BaSrTi<sub>2</sub>O<sub>6</sub> (BST 50/50) (space group #123) | rigid-ion Morse (force field) | B<sub>0</sub> 165 GPa
Cu<sub>2</sub>GaAlO<sub>4</sub> (space group #164), on the lattice of Cu2InAlO4 | SevenNet-0 (machine-learned potential) | C<sub>44</sub> 33.83 GPa | Hill-averaged Poisson ratio 0.310 | longitudinal sound speed in the polycrystalline material 5.796 km/s | shear sound speed (polycrystalline) 3.044 km/s | Debye temperature Θ<sub>D</sub> from the average sound velocity 440.8 K
ordered PtS<sub>0.5</sub>Se<sub>1.5</sub> (space group #11), -0.5% uniaxial strain along [001] | DFT-LDA | DOS near E<sub>F</sub> (about ±0.4 eV) 0.235 states/eV per atom
CsCl-type AgLa (space group #221), +2% biaxial strain in the (001) plane | GGA-PBE | minimum optical phonon frequency ω<sub>min</sub> at the Γ point (imaginary modes negative) 90.87 cm⁻¹
Cd<sub>2</sub>Sn<sub>4</sub>S<sub>3</sub>Se<sub>3</sub> (space group #10) | MACE-MPA-0 (machine-learned potential) | mean atomic volume 25.1 Å^3/atom
SrCa<sub>2</sub>Ni<sub>3</sub>O<sub>6</sub> (space group #65) | r²SCAN | DOS near E<sub>F</sub> (about ±0.4 eV) 0.408 states/eV per atom | spin polarization P close to the Fermi level -51.81 % | max. atomic spin moment m<sub>s</sub> 0.777 Bohr magnetons
GaAl<sub>5</sub>P<sub>6</sub> (space group #8), +1% biaxial strain in the (100) plane | PET-MAD-S 1.6 (machine-learned potential) | E<sub>strain</sub> 1.617 meV atom⁻¹ | average in-plane normal stress (+ tensile, − compressive) 1.228 GPa
BaMnSbBi (space group #139) | HSE (remark: doubtful: the step to a band edge, which was taken from another method's bands, may not hold here) | theoretical band gap 0.54 eV